Compound; Case; Method; Remark; Isotropic In-115 hyperfine coupling constant of the atom with the largest spin density, charge state 0 [MHz]
arsenic vacancy with an added sulfur atom near the interface of Al2O3 deposited on cation-terminated In0.5Ga0.5As(001); depth 2.0 Å in In0.5Ga0.5As from interface 1, upper cation-terminated In0.5Ga0.5As(001)/Al2O3 interface; HSE06; "one site in one model; this method missed its lab check"; 7450.8